gas-phase ion-pair formation e⁻ + InH(OMe) → InH⁺ + OCH3⁻ + e⁻ | ωB97M-V//ωB97X-D3(BJ) (remark: not checked against measurements) | thermochemical threshold energy at 0 K: 8.32 eV
dipolar dissociation (DD) channel e⁻ + InCl(OH) → Cl⁻ + [In(OH)]⁺ + e⁻ (gas phase) | r2SCAN-D4//ωB97X-D3(BJ) (remark: not checked against measurements) | thermochemical threshold energy at 0 K: 7.59 eV
gas-phase ion-pair formation e⁻ + TiF4(SMe2) → TiF3(SMe2)⁺ + F⁻ + e⁻ | PBE0-D3(BJ)//ωB97X-D3(BJ) (remark: not checked against measurements) | thermochemical threshold energy at 0 K: 8.99 eV
gas-phase dissociative ionization e⁻ + HfCpH → HfH⁺ + Cp + 2 e⁻ | B2GP-PLYP-D3(BJ)//ωB97X-D3(BJ) (remark: not checked against measurements; a ground state's spin is unsure; a structure keeps a stray imaginary mode) | thermochemical threshold energy at 0 K: 11.44 eV
gas-phase dissociative electron attachment e⁻ + Zr(CH2Ph)Cl3 → Zr(CH2Ph)Cl2⁻ (rearranged) + Cl | ωB97M-V//ωB97X-D3(BJ) (remark: not checked against measurements) | thermochemical threshold energy at 0 K: 2.95 eV
electron-attachment-induced CH$_2$ loss from gas-phase CH$_2$FCH$_2$ giving CH$_2$F⁻, parent molecule: 2-fluoroethyl radical | r2SCAN-D4//ωB97X-D3(BJ) (remark: not checked against measurements) | thermochemical threshold energy at 0 K: 4.08 eV
electron-impact cracking of WF$_4$Cl gas to WF$_4$⁺ + Cl + 2e⁻ | PBE0-D3(BJ)//ωB97X-D3(BJ) (remark: not checked against measurements) | thermochemical threshold energy at 0 K: 12.20 eV
electron-attachment-induced OH loss from gas-phase SnH$_2$(OH)$_2$ giving SnH$_2$(OH)⁻ | r2SCAN-D4//ωB97X-D3(BJ) (remark: not checked against measurements) | thermochemical threshold energy at 0 K: 1.80 eV
e + Mo(CO)(NO) → NO + Mo(CO)+ + 2e (dissociative ionization, gas phase) | CCSD(T)//ωB97X-D3(BJ) (remark: not checked against measurements; a large triples correction; a ground state's spin is unsure; spin-contaminated) | thermochemical threshold energy at 0 K: 9.34 eV
gas-phase dissociative ionization e⁻ + RuCp(SiH3)(CO) → Ru(SiH3)(CO) + Cp⁺ + 2 e⁻ | r2SCAN-D4//ωB97X-D3(BJ) (remark: not checked against measurements) | thermochemical threshold energy at 0 K: 12.32 eV
the gas-phase dissociative ionization e⁻ + YMeCl2 → YMeCl⁺ + Cl + 2 e⁻ | CCSD(T)//ωB97X-D3(BJ) (remark: not checked against measurements) | thermochemical threshold energy at 0 K: 11.56 eV
process e⁻ + AsO$_2$(OH) → AsO$_2$ + OH⁻ (dissociative attachment, gas phase) | r2SCAN-D4//ωB97X-D3(BJ) (remark: not checked against measurements) | thermochemical threshold energy at 0 K: 1.37 eV
gas-phase ion-pair formation e⁻ + SiF3(NEt2) → SiF2(NEt2)⁺ + F⁻ + e⁻ | ωB97M-V//ωB97X-D3(BJ) (remark: not checked against measurements) | thermochemical threshold energy at 0 K: 10.51 eV
gas-phase ion-pair formation e⁻ + WF6(NHMe2) → WF5(NHMe2)⁺ + F⁻ + e⁻ | ωB97M-V//ωB97X-D3(BJ) (remark: not checked against measurements) | thermochemical threshold energy at 0 K: 8.45 eV
e + WF$_2$(OH) → OH + WF$_2$+ + 2e (dissociative ionization, gas phase) | r2SCAN-D4//ωB97X-D3(BJ) (remark: not checked against measurements; a ground state's spin is unsure) | thermochemical threshold energy at 0 K: 12.86 eV
gas-phase dissociative electron attachment e⁻ + HfH(vinyl)3 → HfH(vinyl)2 + C2H3⁻ | r2SCAN-D4//ωB97X-D3(BJ) (remark: not checked against measurements) | thermochemical threshold energy at 0 K: 3.09 eV
gas-phase dissociative electron attachment e⁻ + FeCp → Fe⁻ + Cp | ωB97M-V//ωB97X-D3(BJ) (remark: not checked against measurements; unsure, as CCSD(T) disagrees; a ground state's spin is unsure) | thermochemical threshold energy at 0 K: 2.23 eV
electron-impact cracking of InFI gas to InF⁺ + I + 2e⁻ | PBE0-D3(BJ)//ωB97X-D3(BJ) (remark: not checked against measurements) | thermochemical threshold energy at 0 K: 10.77 eV
gas-phase dissociative ionization e⁻ + EtC≡CEt → CH3CH2CCCH2 + CH3⁺ + 2 e⁻, parent molecule: 3-hexyne | CCSD(T)//ωB97X-D3(BJ) | thermochemical threshold energy at 0 K: 13.10 eV
gas-phase dissociative ionization e⁻ + Nb(NMe2) → Nb + NMe2⁺ + 2 e⁻ | r2SCAN-D4//ωB97X-D3(BJ) (remark: not checked against measurements; a ground state's spin is unsure; the ion is taken intact, though it has a lower isomer) | thermochemical threshold energy at 0 K: 11.95 eV
process e⁻ + IrCl₂(OH) → IrCl₂ + OH⁻ (dissociative attachment, gas phase) | ωB97M-V//ωB97X-D3(BJ) (remark: not checked against measurements; a ground state's spin is unsure) | thermochemical threshold energy at 0 K: 0.77 eV
gas-phase dissociative ionization e⁻ + AlH2(iBu) → AlH2⁺ + iBu + 2 e⁻ | r2SCAN-D4//ωB97X-D3(BJ) (remark: not checked against measurements) | thermochemical threshold energy at 0 K: 10.30 eV
gas-phase dissociative electron attachment e⁻ + GaH(OMe)2 → GaH(OMe) + OCH3⁻ | r2SCAN-D4//ωB97X-D3(BJ) (remark: not checked against measurements) | thermochemical threshold energy at 0 K: 2.21 eV
gas-phase ion-pair formation e⁻ + Co(CO)(NO)(CNMe) → Co(CO)(CNMe)⁺ + NO⁻ + e⁻, CNMe: methyl isocyanide | r2SCAN-D4//ωB97X-D3(BJ) (remark: not checked against measurements) | thermochemical threshold energy at 0 K: 8.30 eV